Calculated properties

Task: estimate the r2SCAN meta-GGA result for Pd3LaB (space group Pm-3m).
Answer: net magnetic moment μ 0.00 Bohr magnetons per atom

Task: estimate the r2SCAN meta-GGA result for GaLaBaO4 (space group I4mm).
Answer: maximum thickness-extensional electromechanical coupling k_t² 2.0 %, piezoelectric charge coefficient d33 along the direction of its maximum 10.0 pC/N, maximum longitudinal piezoelectric stress coefficient 1.21 C/m2, maximum effective transverse piezoelectric coefficient e31,f 1.89 C/m2, maximum longitudinal piezoelectric voltage coefficient 29.0 mV m/N and max. harvester FoM e31,f²/ε 11.0 GPa

Q: What does r2SCAN meta-GGA give for Sc7Zr8Al5 (space group P4/m)?
A: The volume per atom is 21.1 Å³ per atom.

Task: estimate the r2SCAN, from the optical spectrum result for NiYBN (space group P4/nmm).
Answer: intraband plasma frequency 4.39 eV

Q: What does r2SCAN meta-GGA give for TlInSn2S4 (space group C2/m)?
A: The electronic contribution to the dielectric constant is 10.21.

Q: What does r2SCAN, of the electrons alone give for HfLiCsTe3 (space group Cmcm)?
A: The refractive index is 2.872 and the double refraction is 1.020.

Q: What does r2SCAN+rVV10 give for AlInSi2Te6 (space group R3)?
A: The volumetric mass density is 5.31 g/cm3, the energy above the lowest-energy combination of other phases is 1 meV per atom and the atomization energy per atom is 3.42 eV atom⁻¹.

Q: What does r2SCAN meta-GGA give for potassium metavanadate (KVO3) (space group P4mm)?
A: The electronic contribution to the dielectric constant is 6.31.

Q: What does GGA-PBE give for HfIrSi (space group I41md)?
A: The ΔEf is -0.75 eV atom⁻¹.

Q: What does r2SCAN meta-GGA give for PbAg2Br4 (space group Cccm) (spin polarisation off)?
A: The volume per atom is 29.8 Å³ per atom.

Task: estimate the r2SCAN meta-GGA result for monoclinic indium germanate.
Answer: electron DOS mass 0.27 m0, m*e along the lightest axis 0.26 m0, m*e along the heaviest axis 0.29 m0, energy separation to the next conduction band at the CBM 4.59 eV, hole density-of-states effective mass 5.14 m0 and lowest hole effective mass in any crystal direction 1.54 m0

Q: What does r2SCAN+rVV10 give for BeKBO3 (space group Cc)?
A: The volumetric mass density is 2.22 g/cm3, the energy above the lowest-energy combination of other phases is 88 meV per atom and the atomization energy per atom is 5.86 eV atom⁻¹.

Task: estimate the r2SCAN meta-GGA result for Tc3Re2Mo (space group P-62m).
Answer: ΔEf 0.09 eV atom⁻¹

Q: What does r2SCAN meta-GGA give for CrNb4Ge3 (space group I4/mcm)?
A: The largest atom-resolved magnetic moment is 2.80 μ_B, the μ0M is 0.00 T, the magnitude of the spin polarization at the Fermi level is 0.0 % and the energy by which FM order is favored over the best competing order is -420 meV per magnetic atom.

Q: What does r2SCAN meta-GGA give for LiAuAs (space group F-43m)?
A: The volumetric mass density is 8.47 g/cm3, the energy above the lowest-energy combination of other phases is 37 meV per atom, the atomization energy per atom is 3.03 eV atom⁻¹ and the total density of states (TDOS) at EF is 0.40 per eV per atom.

Task: estimate the r2SCAN meta-GGA result for double perovskite WCdBa2O6.
Answer: shear modulus G 61 GPa and E 159 GPa